First-principles data

| formula | system | functional | remark | result |
|---|---|---|---|---|
| surface Si vacancy on Si-terminated IrSi(011) (MnP structure) | unreconstructed surface, lowest-energy termination | r2SCAN + transition-state theory with r2SCAN vibrations | this method missed its lab check on pure metals' adatoms; the perfect crystal would probably distort at 0 K; a lower path may exist; the crystal distorts easily, so it may depend on the cell; may not be converged with the cell's size | log10 [δ_sD_s (cm³/s)] along [100], 100 °C, stoichiometric compound -58.6; log10 [δ_sD_s (cm³/s)] along [100], 300 °C, stoichiometric compound -40.9; log10 [δ_sD_s (cm³/s)] along [100], 400 °C, stoichiometric compound -36.0 |
| Ni adatom on Ni/Si-terminated fluorite NiSi2(110) | without surface reconstruction | RPBE + transition-state theory with r2SCAN vibrations | the same calculation in r2SCAN missed its lab check on pure metals' adatoms; which defect holds an off-stoichiometry is unsure; a lower path may exist; this ideal face wouldn't be stable in equilibrium | log10 [δ_sD_s (cm³/s)] across [-110], 100 °C, stoichiometric compound -39.6; log10 [δ_sD_s (cm³/s)] across [-110], 300 °C, stoichiometric compound -28.3; log10 [δ_sD_s (cm³/s)] across [-110], 400 °C, stoichiometric compound -25.3 |